trigonal Hf<sub>3</sub>SnSSe<sub>7</sub> (P3m1, trigonal), neutral Sn on the Hf site (site 3 of 3), supercell size: 36 atoms / r²SCAN+D3(BJ) / average outward displacement of the defect's nearest neighbors 0.037 angstrom / max. displacement of host atoms 0.039 angstrom
Ta2NbMoSe8 (P-6m2), neutral Se vacancy (site 1 of 4), 36-atom cell / r²SCAN+rVV10 / average outward displacement of the defect's nearest neighbors 0.091 angstrom / max. displacement of host atoms 0.199 angstrom
trigonal Nb<sub>3</sub>Mn<sub>5</sub>Co<sub>3</sub>Al (P3m1, trigonal), neutral Al on the Nb site (next to 3 Al, 6 Co, 6 Mn and 1 Nb), supercell size: 36 atoms / PBEsol / average outward displacement of the defect's nearest neighbors -0.018 angstrom / max. displacement of host atoms 0.051 angstrom
orthorhombic ordered Cs<sub>0.75</sub>K<sub>0.25</sub>Cl (Cmmm, orthorhombic), neutral Cs vacancy defect (site 2 of 2), supercell size: 32 atoms / r²SCAN / average outward displacement of the defect's nearest neighbors 0.105 angstrom / max. displacement of host atoms 0.128 angstrom
monoclinic In<sub>7</sub>As<sub>5</sub>Sb<sub>2</sub> (Cm, monoclinic), neutral In vacancy defect (site 4 of 7), supercell size: 42 atoms / r²SCAN / average outward displacement of the defect's nearest neighbors -0.676 angstrom / max. displacement of host atoms 2.450 angstrom
trigonal SrPb<sub>2</sub>Te<sub>3</sub> (P-3m1, trigonal), neutral Te vacancy defect (next to 6 Pb), supercell size: 24 atoms / HSE06 / average outward displacement of the defect's nearest neighbors -0.099 angstrom / max. displacement of host atoms 0.536 angstrom
La3N2S (P-3m1), neutral N vacancy, 24-atom cell / r²SCAN / average outward displacement of the defect's nearest neighbors 0.100 angstrom / max. displacement of host atoms 0.126 angstrom
tetragonal MnPtPd<sub>2</sub> (P4/mmm, tetragonal), neutral Pt on the Mn site, supercell size: 32 atoms / PBEsol / average outward displacement of the defect's nearest neighbors 0.016 angstrom / max. displacement of host atoms 0.021 angstrom
orthorhombic Y<sub>2</sub>ScInN<sub>4</sub> (Cmmm, orthorhombic), neutral N vacancy defect (next to 1 In, 1 Sc and 4 Y), supercell size: 32 atoms / r²SCAN / average outward displacement of the defect's nearest neighbors 0.047 angstrom / max. displacement of host atoms 0.181 angstrom
hexagonal Mg<sub>4</sub>Pt<sub>2</sub>GaSi (P-6m2, hexagonal), neutral Ga on the Mg site (next to 3 Ga, 4 Mg and 4 Pt), supercell size: 32 atoms / r²SCAN / average outward displacement of the defect's nearest neighbors -0.025 angstrom / max. displacement of host atoms 0.114 angstrom
monoclinic Y<sub>2</sub>Sc<sub>4</sub>InN<sub>7</sub> (C2/m, monoclinic), neutral Y on the Sc site (site 2 of 2), supercell size: 42 atoms / r²SCAN / average outward displacement of the defect's nearest neighbors 0.072 angstrom / max. displacement of host atoms 0.081 angstrom
monoclinic ordered InP<sub>0.5</sub>Sb<sub>0.5</sub> (Pm, monoclinic), neutral Sb vacancy defect (site 2 of 3), supercell size: 24 atoms / r²SCAN / average outward displacement of the defect's nearest neighbors -0.391 angstrom / max. displacement of host atoms 0.638 angstrom
Co3Pt13 (Amm2), neutral Pt vacancy (site 2 of 7), 32-atom cell / r²SCAN / average outward displacement of the defect's nearest neighbors -0.064 angstrom / max. displacement of host atoms 0.140 angstrom
rhombohedral ScAu<sub>4</sub>Zn<sub>2</sub>Al (R-3m, rhombohedral), neutral Au on the Sc site, supercell size: 32 atoms / r²SCAN / average outward displacement of the defect's nearest neighbors 0.015 angstrom / max. displacement of host atoms 0.152 angstrom
tetragonal CdHgGeSe<sub>4</sub> (I-4, tetragonal), neutral Hg vacancy defect, supercell size: 35 atoms / r²SCAN / average outward displacement of the defect's nearest neighbors -0.539 angstrom / max. displacement of host atoms 0.642 angstrom
tetragonal VNi<sub>2</sub>Zn (P4/mmm, tetragonal), neutral Ni vacancy defect, supercell size: 32 atoms / r²SCAN / average outward displacement of the defect's nearest neighbors -0.017 angstrom / max. displacement of host atoms 0.047 angstrom
orthorhombic Ga<sub>3</sub>BNP<sub>3</sub> (Amm2, orthorhombic), neutral Ga on the B site, supercell size: 48 atoms / r²SCAN / average outward displacement of the defect's nearest neighbors 0.279 angstrom / max. displacement of host atoms 0.282 angstrom
monoclinic LaAgGeTe<sub>3</sub> (P2<sub>1</sub>/m, monoclinic), neutral Ge on the Te site (next to 1 Ag, 2 Ge and 3 La), supercell size: 24 atoms / r²SCAN / average outward displacement of the defect's nearest neighbors -0.206 angstrom / max. displacement of host atoms 0.609 angstrom
monoclinic CsTe<sub>4</sub> (P2<sub>1</sub>/c, monoclinic), neutral Cs vacancy defect, supercell size: 40 atoms / r²SCAN / average outward displacement of the defect's nearest neighbors -0.005 angstrom / max. displacement of host atoms 0.154 angstrom
monoclinic MgZn<sub>5</sub>S<sub>5</sub>Se (Cm, monoclinic), neutral Zn vacancy defect (site 1 of 5), supercell size: 36 atoms / r²SCAN / average outward displacement of the defect's nearest neighbors -0.049 angstrom / max. displacement of host atoms 0.121 angstrom
trigonal Ta<sub>3</sub>W<sub>2</sub>Mo<sub>4</sub> (P-3m1, trigonal), neutral Mo vacancy defect (next to 4 Ta and 4 W), supercell size: 36 atoms / r²SCAN / average outward displacement of the defect's nearest neighbors -0.051 angstrom / max. displacement of host atoms 0.142 angstrom
orthorhombic Ag<sub>2</sub>Cu<sub>3</sub>NiSn<sub>2</sub> (Pmm2, orthorhombic), neutral Cu on the Sn site (site 1 of 2), supercell size: 32 atoms / r²SCAN / average outward displacement of the defect's nearest neighbors -0.104 angstrom / max. displacement of host atoms 0.250 angstrom
monoclinic Ba<sub>3</sub>Pt<sub>7</sub>Sn<sub>2</sub> (C2/m, monoclinic), neutral Ba vacancy defect (20-fold site), supercell size: 36 atoms / r²SCAN / average outward displacement of the defect's nearest neighbors -0.033 angstrom / max. displacement of host atoms 0.395 angstrom
tetragonal Mg<sub>2</sub>Pt<sub>4</sub>AlSi<sub>3</sub> (P-4m2, tetragonal), neutral Pt vacancy defect (site 1 of 3), supercell size: 40 atoms / r²SCAN / average outward displacement of the defect's nearest neighbors -0.060 angstrom / max. displacement of host atoms 0.114 angstrom